{"formula": "Ti3Nb2CN4", "sg": "No. 107", "xc": "r2SCAN", "average DOS within approximately ±0.4 eV of the Fermi level [states/eV per atom]": 0.390}